Simulation summary

crystal & symmetry & system & theory & remark & result & experimental value \\
\hline
tin(IV) sulfide & - & atomically thin sheet & optB88-vdW & doubtful: it includes the strain energy of another functional's geometry & E_form -0.45 eV per atom & - \\
thallous oxide & - & atomically thin sheet, bilayer, one layer rotated by 180°, Tl over deeper-lying Tl & PBE+D3(BJ) & - & calculated VBM–CBM gap 0.93 eV & - \\
TiWV2O8 & P2 & m/n superlattice, m = 1, n = 1 & HSEsol & - & calculated VBM–CBM gap 1.72 eV & - \\
BaSrMg4Bi4 & P-3m1 & m/n superlattice, m = 1, n = 1 & PBEsol & - & average electron effective mass 0.04 m0 & - \\
Ti2Te2P & - & sheet, two layers, turned 180°, Te over Te & LDA (VWN) & - & average DOS within approximately ±0.2 eV of the Fermi level 0.477 states/eV per atom & - \\
AlGaN2 & Pmc2_1 & m/n superlattice, m = 3, n = 3 & PBE & - & V/N 11.2 Å3/atom & - \\
HgGeSe2 & - & atomically thin sheet, two monolayers stacked with a 180° twist, selenium above selenium & LDA & doubtful: the gap is so narrow that the bands may be crossed or inverted & calculated smallest valence-to-conduction band gap at the same k-point 0.161 eV & - \\
HfZrTi2N2 & Pm & m/n superlattice, m = 1, n = 1 & PBE & - & E_form -1.22 eV per atom & - \\
gadolinium scandate & P-3m1 & m/n superlattice, m = 4, n = 4 & PBE & doubtful & average electron effective mass 8.33 m0 & - \\
tantalum(IV) sulfide & - & atomically thin sheet & r2SCAN & - & electron work function 6.03 eV & - \\
TaNbMo2S8 & Pm & m/n superlattice, m = 2, n = 2 & r2SCAN+D3(BJ) & - & average DOS within approximately ±0.4 eV of the Fermi level 0.465 states/eV per atom & - \\
Al3Ga3Sb2As4 & Pm & m/n superlattice, m = 1, n = 1 & PBE & - & mass density 4.469 g cm⁻³; nearest-neighbor distance averaged over all atoms 2.516 Å; cell parameter a 7.230 Å; b lattice parameter 4.179 Å; unit-cell edge length c 10.25 Å; β (conventional cell) 90.09 deg & - \\
SnGe3Se4 & Pm & - & PBEsol & - & E_form -0.28 eV per atom & - \\
TaCrP2 & Imm2 & - & PBE & doubtful & largest local magnetic moment (spin contribution) 0.216 Bohr magnetons & - \\
Zn2PI & - & sheet, two layers, parallel, I over P & HSE06 & - & calculated smallest valence-to-conduction band gap at the same k-point 1.603 eV & - \\
HfZrW2C2 & P3m1 & m/n superlattice, m = 1, n = 1 & PBE & - & average DOS within approximately ±0.4 eV of the Fermi level 0.499 states/eV per atom & - \\
In2AlGaP4 & Pc & m/n superlattice, m = 2, n = 2 & PBE & - & calculated VBM–CBM gap 1.01 eV & Al0.25Ga0.25In0.5P (alloy, F-43m): band gap 2.25 eV (disordered alloy, at direct-indirect crossover composition) \\
SnGeSi4 & I-4m2 & m/n superlattice, m = 1, n = 1 & rSCAN & - & E_form 0.10 eV per atom & - \\
MgCdZn2S3Te & Pmm2 & m/n superlattice, m = 1, n = 1 & PET-MAD-S 1.6+D3(BJ) (machine-learned potential) & - & V/N 23.4 Å3/atom & - \\
TiTaSi4 & F222 & - & PET-OMAD-S (machine-learned potential) & - & V/N 14.1 Å3/atom & - \\
Sn4TeSeS6 & C2 & m/n superlattice, m = 2, n = 2 & r2SCAN & - & E_form -0.38 eV per atom & - \\
Ir4Pd3Au3 & Pmmn & m/n superlattice, m = 2, n = 2 & PBE & doubtful: it includes the strain energy of another functional's geometry & E_form 0.33 eV per atom & - \\
Pt2STe & - & atomically thin sheet, parallel bilayer, S-on-Pt stacking & LDA & - & average DOS within approximately ±0.2 eV of the Fermi level 0.581 states/eV per atom & - \\
ScVGaAs & Pmn2_1 & - & r2SCAN & doubtful: it includes the strain energy of another functional's geometry & E_form -0.57 eV per atom & - \\